Computed values

rev-vdW-DF2 gives the surface reaction Ti(CH3)(NH)Cl3_ads → Ti(CH3)Cl3_ads + NH_ads at the N/Ti-terminated (100) surface of TiN (remark: the barrier may be too low, as DFT didn't follow the whole path) a Ti–N distance in the transition state, breaking bond of 3.09 Å, a modulus of the imaginary harmonic frequency of the transition structure on a rigid slab of 60 cm^-1, a net Bader charge of the adsorbate at the transition state of -1.43 e and a zero-point vibrational energy correction to the forward reaction barrier of 0.00 eV.